| Crystal | Symmetry | Theory | Remark | Formation energy [eV/atom] |
|---|---|---|---|---|
| Ba3Ca2Bi3 | P-4m2 | PBE | - | -0.64 |
| ZrSiC2 | P3m1 | SevenNet-l3i5 (machine-learned potential) | - | -0.01 |
| ScIn2Al2N5 | R3m | optB88-vdW | doubtful: it includes the strain energy of another functional's geometry | -0.94 |
| WTi3S3Se5 | Pm | PET-MAD-S 1.6 (machine-learned potential) | doubtful: it includes the strain energy of another functional's geometry | -1.08 |
| LaTiNO2 | I212121 | SCAN | doubtful: it includes the strain energy of another functional's geometry | -3.09 |
| CaMgO2 | Fd-3m | PBE | - | -2.76 |
| CrMnPAs | P3m1 | PET-OMat-S (machine-learned potential) | - | -0.32 |
| SnSiGe2 | P3m1 | LDA | - | 0.10 |
| Co2PdSi6 | P-3m1 | PBEsol | - | -0.49 |
| SnSi4C3Ge2 | P3m1 | rev-vdW-DF2 | - | 0.10 |
| ordered Si1.5Ge0.5C | Cmc21 | PET-MAD-S 1.6 (machine-learned potential) | - | 0.12 |
| ordered CdSn0.5Ge0.5O3 | R3 | PBE | doubtful: it includes the strain energy of another functional's geometry | -1.39 |
| P2Se | I41/amd | PBEsol | - | 0.19 |
| NaRu3Si2 | P6/mmm | PBE | doubtful: it includes the strain energy of another functional's geometry | -0.02 |
| Co2OTe | P21/m | PBE | - | -0.02 |
| PdPtNi2Si4 | Pm | r2SCAN | - | -0.51 |
| Pb5Ge2Si5 | Pmm2 | PET-MAD-S 1.6 (machine-learned potential) | - | 0.33 |
| Ga2BC2 | I4/mmm | MACE-MPA-0 (machine-learned potential) | - | 0.58 |
| CsRbFCl | P4mm | PBE | - | -2.27 |
| ordered Ge0.5Si0.5Sb | R3m | LDA | - | 0.29 |
| SnCoO2 | Pmmm | MS2 | doubtful: it includes the strain energy of another functional's geometry | -0.85 |
| Cs2AgCoF6 | Fm-3m | PBE | doubtful: it includes the strain energy of another functional's geometry | -2.07 |
| GaSbCl3I3 | P3 | MACE-MPA-0+D3(BJ) (machine-learned potential) | - | -0.93 |
| Ti5CN4 | C2/m | LDA | - | -2.02 |